First-principles data

Sc2PdAl6 (P-3m1) was studied in LDA, where its density of states within about 0.2 eV of the Fermi level equals 0.497 states/eV per atom.